DFT results

Ge4TeSe3(10-11) surface in R3m, no. 160 was studied in r2SCAN+rVV10, where its γ_surf equals 0.39 J/m2.

In8SbAs7 in F-43m, no. 216 was studied in r2SCAN+rVV10, where its net magnetization equals 0.00 μB per atom.

Within hybrid DFT (HSE06), Bi2Fe3O7 in P21 is found to have a calculated smallest direct gap of 2.25 eV.

MgGa2GeN4 in Cmc2_1, no. 36 was studied in DFT (r2SCAN), where its E_form equals -0.67 eV/atom.